## gas-phase dissociation TiCl3(Me-amd) → TiCl2(Me-amd) + Cl, Me-amd: N,N'-dimethylacetamidinato
ωB97M-V//ωB97X-D3(BJ) results
remark: not checked against measurements
BDE at 0 K: 3.16 eV

## initially clean Co(0001) after adsorption of 14.3 H atoms per nm², reaction 1/2 H2(g) → H(surface), 0.63 nm² cell
r2SCAN+rVV10 results
remark: this method missed its lab check
cumulative average reaction energy up to this coverage, starting from zero: -0.56 eV
mean energy change of the reaction on going from 9.5 nm⁻² to this coverage: -0.46 eV

## product complex for the gas-phase protonolysis reaction PtF₆ + HBr → PtBrF₅ + HF, triplet
ωB97M-V//ωB97X-D3(BJ) results
remark: not checked against measurements; strong spin-orbit coupling is left out
H − H(separated reactants) at 298 K: -192.2 kJ mol⁻¹

## clean Al(111), adsorbed product of the step CCTBA → CO* + C11H10Co2O5* (CCTBA dissociates at its Co-C bond), coverage 0.91 per nm²
r2SCAN on r2SCAN+rVV10 geometries results
remark: the product may have lower forms
WF after adsorption: 3.95 eV

## aqueous conversion of [Ge(C4H4O5)(OH)3]⁻ (trigonal bipyramidal, singlet, ligand bound by 1 alcohol O and 1 carboxyl O, protonated at carboxyl O) to [Ge(C4H3O5)(OH)2]⁻ (square pyramidal, singlet, ligand bound by 1 alcohol O and 2 carboxyl O), balanced by liquid water; ligand, in any protonation state: L-malate
LC-ωPBE-D3(BJ)/SMD//B3LYP-D4 with no outer waters results
remark: not checked against measurements
standard Gibbs free energy change at 25 °C: 15.2 kJ mol⁻¹

## gaseous Co(CO)2(NO)(PH3), name: dicarbonyl(nitrosyl)(phosphine)cobalt
binary-encounter-Bethe (BEB) theory on Hartree-Fock orbitals with an ωB97M-V threshold results
remark: not checked against measurements; its ionization threshold is unsure; spin-contaminated
total electron-impact ionization cross section Q_ion(8 eV): 0.0622 Å²
total electron-impact ionization cross section Q_ion(10 eV): 0.494 Å²
total electron-impact ionization cross section Q_ion(12 eV): 0.914 Å²
total electron-impact ionization cross section Q_ion(15 eV): 1.68 Å²
total electron-impact ionization cross section Q_ion(20 eV): 3.73 Å²

## O vacancy with added N near the amorphous Al₂O₃/amorphous InGaZnO₄ interface, 1.6 Å into the amorphous InGaZnO4 from interface 2
HISS results
remark: one site in one model; a metastable level in HSE06; the glass itself may hold the carrier; includes a wider rearrangement of the stack; an unsure charge correction; the same calculation in HSE06 missed its lab check
(+4/+3) charge transition level above the a-InGaZnO₄ VBM: 3.32 eV

## 2H-MoS2 [P63/mmc], I on S's site
DD-RSH-CAM results
remark: a charge may not be stable; this method missed its lab check
lowest thermodynamically stable charge state: -1 e

## α-cristobalite SiO₂(101) surface with 4.9 single silanol groups per nm², band of the bend of OH bonded to La and Si (one mode per cell) at the reacting site after the step La-O-H* + Hf(NMe2)4 → La-O-Hf(NMe2)3* + HNMe2 (earlier: LaCp3 binds at O-H and loses Cp as CpH, then H2O replaces the grafted group's Cp with OH, releasing CpH (twice)), 1.6 nm² cell
rev-vdW-DF2 results
remark: not checked against measurements; other bonds also changed, which the equation doesn't show; the product may have lower forms
out-of-plane IR intensity per cell: 24 km/mol

## 4H-SiC (P63mc) with S on 1.56% of the Si sites (7.6×10²⁰ cm⁻³), periodic array of neutral dopants, site beside 4 C (hexagonal), at the undoped r2SCAN lattice, second-lowest competing form, site symmetry 3m
r²SCAN results
remark: not checked against measurements
energy relative to the preferred form with site symmetry m: 0.04 eV
avg. NN bond length at the S atom: 2.008 Å
minimum nearest-neighbour distance of S: 1.809 Å
d_max(S–NN): 2.605 Å
off-site displacement of the sulfur atom: 0.61 Å

## Al(CH₃) on the Al/Rh-terminated (110) surface of RhAl at an initial C coverage of 8.9 atoms nm⁻², 1.01 nm² cell
optB88-vdW//rev-vdW-DF2 results
remark: the same calculation in rev-vdW-DF2 missed its lab check on clean surfaces; the surface itself rearranges; the layer rearranges into a lower form than its reference; may include a further rebuilding of the surface; the layer is metastable
ΔEf (vs. Al(s), CH₄(g), H₂(g)): -1.87 eV
change in adsorption energy relative to the clean surface (positive = weaker binding): -0.84 eV

## bixbyite diindium trioxide, N-Ga pair (N_O–Ga_In), charge +3, C1 symmetry
RPBE at r2SCAN's lattice results
N-O bond distance at the defect site: 1.264 Å

## amorphous ZrF4, reaction Zr* + 4 F* + 4 HNMe2(g) → Zr vacancy + Zr(NMe2)4(g) + 4 HF(g) at a top Zr atom (originally bonded to 6 F), 1.39 nm² cell
rev-vdW-DF2//r2SCAN+rVV10 results
remark: r2SCAN+rVV10 missed its lab check on which materials etch; one site of one small amorphous model
overall ΔE per removed atom: 7.09 eV

## the aqueous oxidation of the Si-Ge bond of SiH(GeH3)(OH)-GeH3 (a cluster model of SiGe) by H2O2 with HF, 3 further explicit waters, etchant at 1 mol/L, its parts already together, multistep oxidation
ωB97M-V/SMD//B3LYP-D4 results
remark: this method missed its lab check; ωB97M-V's barriers for Ge and SiGe are far above those from measured etch rates
Gibbs free energy barrier at 25 °C (largest rise from the reactants or any preceding minimum): 86.3 kJ mol⁻¹
decadic logarithm of the Eyring–Polanyi rate per bond in s⁻¹ at 25 °C with the pre-formed etchant complex at 1 mol dm⁻³: -2.3

## LaCl₃(101̄0) slab, ligand transfer Cl* + Sn(acac)2 → acac* + SnCl(acac), which hands acac to a top La atom (originally bonded to 8 Cl), 1.96 nm² cell
r2SCAN+rVV10 results
length of the O–La bond formed in the reaction, in the product geometry: 2.30 Å

## nickel monosilicide (NiSi) [Pnma], substitutional Bi on the Ni site (Bi_Ni), rich limits set by the pure elements or spontaneous vacancies, ignoring other compounds
PBEsol on r2SCAN geometries results
remark: not checked against measurements
solution energy of Bi under Ni-rich conditions, relative to bulk Bi: 6.22 eV
solution energy of Bi under Si-rich conditions, relative to bulk Bi: 5.04 eV

## the aqueous cleavage of the Si-O bond of Si(OH)3-OC(O)CH3 (a cluster model of deposited SiO2) by HF, 3 further explicit waters, etchant at 1 mol/L, associative path
ωB97M-V/C-PCM//B3LYP-D4 results
remark: this method missed its lab check
Gibbs free energy barrier at 25 °C (largest rise from the reactants or any preceding minimum): 47.6 kJ mol⁻¹
lg(k/s⁻¹) per bond from Eyring theory at 25 °C and c(etchant) = 1 mol/L: 4.5

## RhSi [Pnma], Ca on Rh's site, rich limits set by the pure elements or spontaneous vacancies, ignoring other compounds
optB86b-vdW on r2SCAN geometries results
remark: not checked against measurements
solution energy of Ca under Rh-rich conditions, relative to bulk Ca: 3.08 eV
solution energy of Ca under Si-rich conditions, relative to bulk Ca: 1.51 eV

## zinc-blende ZnS(110) slab bearing two intact H₂S, one SH and one H for every three surface Zn atoms, loss peak (mostly the S-H stretch of weakly hydrogen-bonded SH2 bonded to Zn) in the infrared difference spectrum (after less before, reacting groups only, field normal to the surface, 20 cm-1 line width) of the step S-H* + HfCl4 → S-HfCl3* + HCl, 1.2 nm² cell
r2SCAN+rVV10 results
remark: the product may have lower forms
harmonic frequency: 2340 1/cm

## V_O near the a-La₂O₃/a-HfO₂ interface, 4.5 Å into the amorphous La2O3 from interface 2, at a site bonded to 4 La, Fermi level at the VBM of amorphous La2O3, against O2 molecules
r²SCAN results
remark: one site in one model; not converged with the cell's size; a lower structure may be missing; not checked against measurements
E^f (q = +2): 0.98 eV

## baddeleyite (zirconium(IV) oxide), Ti-N pair (Ti_Zr–N_O), charge +2, spin 1/2, on the O site with 3 Zr at a mean 2.09 Å, about C1 symmetry, nucleus: Zr with 7 O at 2.07 to 2.28 Å, 3.12 Å from the atom with the most spin
PBEsol on HSE06 geometries results
remark: not checked against measurements
quadrupole interaction constant eQV_zz/h for zirconium-91: -41.4 MHz

## hydroxylated (1̄11) surface of monoclinic HfO₂ with 2.3 terminal OH/nm² and 2.3 bridging OH/nm², band of the Hf-O stretch of OH bonded to two Hf (the lower in wavenumber of 2 such; one mode per cell) at the reacting site before the step O-H* + O-HfCl3* → (O)2HfCl2* + HCl (earlier: HfCl4 binds at O-H and loses Cl as HCl), 1.3 nm² cell
PBEsol results
mean bond distance of the stretching bonds: 2.143 Å

## bulk crystalline AlF₃ [R-3c], etch reaction AlF3(s) + 3 iPrOH(g) → Al(OiPr)3(g) + 3 HF(g)
ωB97M-V//r2SCAN+rVV10 results
remark: only r2SCAN+rVV10 has a lab check's verdict
overall ΔE per removed atom: 4.67 eV

## Al(CH₃CH(CH₂)CH₃)F₂(ads) on Ni₂Al₃(101̄1) with outermost Al layer
rev-vdW-DF2 results
remark: this method missed its lab check
chemisorption or physisorption energy (negative if bound): -2.44 eV
formation energy w.r.t. Al(s) + CH₄(g) + HF(g) + H₂(g): -2.56 eV